{"formula": "amorphous form of InGaZnO4", "case": "O atom (bonded to 2 In and 2 Zn; 2.81 Å from the defect) at an O vacancy holding two H (charge +2; as one H on metal and a hydroxyl; the missing O was bonded to 2 In, 1 Ga and 1 Zn; nearest metals Ga at 2.0 Å, In at 2.2 Å, Zn at 2.5 Å, In at 2.5 Å and Zn at 3.2 Å)", "xc": "r2SCAN", "remark": "such values missed their lab check; a learned potential made the glass; the sign means little, as η is near 1", "quadrupole coupling C_Q of ¹⁷O [MHz]": 2.15, "field-gradient asymmetry η": 0.92}